DFT results

Task: estimate the HSE06 on r2SCAN geometries result for AlAs (F-43m) with Si on 1.56% of the Al sites (3.4×10²⁰ cm⁻³) (periodic array of neutral dopants, at the undoped r2SCAN lattice, no spin-orbit coupling) (remark: not checked against measurements).
Answer: number of delocalised electrons contributed per dopant 1 and theoretical host E_g without dopants 2.086 eV

Task: estimate the optB88-vdW//rev-vdW-DF2 result for cleavage of chlorine from surface-bound Si2Cl6, with SiCl2SiCl3 and Cl both staying adsorbed, on Mo5Si3(110) terminated by silicon (remark: not checked against measurements).
Answer: energy change of the surface reaction, each species adsorbed on its own -1.94 eV